| Crystal | Symmetry | Case | experiment | Functional | Remark | Magnetization M [μ_B/atom] |
|---|---|---|---|---|---|---|
| anti-ThCr2Si2-type Gd₂BiO₂ | - | uniaxial [001] strain of -0.5% | - | DFT-HSE06 | - | 2.8 |
| Ru₂RhCo | P2/m | at the lattice parameters of Ru₂RhPt | - | DFT (LDA) | - | 0.0 |
| MoFe₂ScN | P4/mmm | at the lattice parameters of MoFe₂GaN | - | DFT-HSE06 | - | 0.8 |
| La₂Mn₂O₃Te₂ | I4/mmm | -0.8% equibiaxial strain in (100) | - | LDA+U | - | 0.0 |
| NbMnRuIr | F4̄3m | - | - | DFT-r2SCAN | - | 1.2 |
| Sc4RhIn | P4/mmm | on the lattice of Hf4RhIn | - | DFT-HSE06 | - | 0.4 |
| CoHgC₄N₄Se₃S | P1 | at the lattice parameters of CdHgC₄N₄Se₃S | - | DFT-r2SCAN | - | 0.2 |
| CaRuNiO₆ | P312 | - | - | DFT-r2SCAN | - | 0.2 |
| TiCrN₂ | C2/m | - | - | DFT-PBEsol | - | 0.5 |
| ErPdBi | F-43m | - | - | DFT-HSE06 | - | 1.0 |
| LiFeI₄ | I4̄ | - | - | DFT-HSE06 | not the ground state | 0.8 |
| wolframite-type NiMoO4 | P2/c | - | - | r²SCAN+rVV10 | not the ground state | 0.3 |
| VFeO3 | R3c | - | VFeO3 (phase not stated): saturation moment per atom 0.03 μB (4.2 K, at 11 kG, weak net moment, vibrating coil magnetometer) | BEEF-vdW | - | 1.0 |
| L10 VRh | - | at the lattice parameters of VPt | - | WC | - | 0.0 |
| Co₂Pt₂IrAl | P4mm | - | - | DFT-PBEsol | - | 0.6 |
| FeCo₄ | R3̄m | - | Fe0.2Co0.8 (alloy): saturation moment per atom 1.95 μB | PBEsol+SOC | - | 1.8 |
| CuBrCl | P21/m | on the lattice of AgBrCl | - | rVV10 | - | 0.3 |
| TbGeBi | Cmcm | - | - | DFT-HSE06 | - | 2.0 |
| NaMoTl₂F₆ | Fm3̄m | +1% equibiaxial strain in (111) | - | DFT-HSE06 | - | 0.3 |
| Co4Si | I4/m | - | - | DFT-r2SCAN | - | 1.3 |
| CaRhMnSi₂ | I4̄m2 | - | - | DFT-HSE06 | - | 0.7 |
| GdPd₂In | Fm3̄m | - | - | PBEsol+U+SOC | - | 1.8 |
| Cu2Sb-type MnAlGe | P4/nmm | +1% uniaxial strain along [001] | unstrained MnAlGe (Cu2Sb type, P4/nmm): saturation moment per atom 0.567 μB | AM05 | - | 0.7 |
| dicesium plutonium hexachloride | P3̄m1 | - | - | PBE0 | - | 0.4 |